DFT results

We ran r²SCAN on ZrBi intermetallic (#63) and found that its net magnetization is 0.0 μB/atom.
When NiPt3O6 (nickel platinum oxide) (#55) is calculated with r2SCAN+U, the net magnetization is 0.0 μB/atom.
We ran r²SCAN on ordered HgSe0.5S0.5 (#115) and found that its net magnetization is 0.0 μB/atom.
When Ga5As3Se3 (#25) is calculated with r2SCAN+rVV10, the net magnetization is 0.0 μB/atom.
We ran r²SCAN on Sc3GaC (scandium gallium carbide) (#221) and found that its net magnetization is 0.0 μB/atom.
When FeAl3Si2 (Pbcn) is calculated with r²SCAN, the net magnetization is 0.0 μB/atom.
We ran r²SCAN on Ba5SbI4 (#87) and found that its net magnetization is 0.0 μB/atom.
We ran r²SCAN on LiPt3Be2 intermetallic (#123) and found that its net magnetization is 0.0 μB/atom.
We ran r2SCAN+rVV10 on AgSn2Se3 (P-3m1) and found that its net magnetization is 0.0 μB/atom.
We ran r²SCAN on YZrB4 (yttrium zirconium boride) (#191) and found that its net magnetization is 0.0 μB/atom.
When Sr8Bi5Cl (I-4) is calculated with r2SCAN+rVV10, the net magnetization is 0.0 μB/atom.
We ran r²SCAN on Rb2LaCl5 (rubidium lanthanum chloride) (#62) and found that its net magnetization is 0.0 μB/atom.